Calculated properties

gas-phase oxidative addition NbHCp2 + NH3 → NbH2(NH2)Cp2; PW6B95-D3(BJ)//ωB97X-D3(BJ) (remark: the same calculation in ωB97M-V missed its lab check on activation energies); enthalpy of activation at 298 K (singlet pathway, from separated reactants) 43.8 kJ mol⁻¹